- β-Si3N4(0001) with 6.0 OH/nm² and 6.0 NH/nm², reaction O-H* + Ru(PhEt)(Et-chd) → O-Ru(PhEt)(Et-chd·H)* (Ru(PhEt)(Et-chd) = (1-ethyl-1,4-cyclohexadiene)(ethylbenzene)ruthenium), in-plane cell area 1.50 nm²: r²SCAN+rVV10 (remark: the slab has a lower form) length of the new H-C bond in the product 1.09 Å, length of the new Ru-O bond in the product 2.25 Å
- amorphous WO3 with 4.1 OH per nm² (a model of tungsten's native oxide), reaction O-H* + Ru(C6H6)(chd) → O-Ru(chd)(C6H6·H)* (Ru(C6H6)(chd) = (benzene)(1,3-cyclohexadiene)ruthenium), 1.46 nm² cell: r²SCAN+rVV10 (remark: one patch of a glass that a learned potential made) length of the new H-C bond in the product 1.09 Å, length of the new Ru-O bond in the product 2.17 Å
- amorphous TiO2 with 4.1 OH per nm², reaction O-H* + Ru(PhEt)(Et-chd) → O-Ru(Et-chd)(PhEt·H)* (Ru(PhEt)(Et-chd) = (1-ethyl-1,4-cyclohexadiene)(ethylbenzene)ruthenium), 1.46 nm² cell: r²SCAN+rVV10 (remark: one patch of a glass that a learned potential made) length of the new H-C bond in the product 1.09 Å, length of the new Ru-O bond in the product 2.09 Å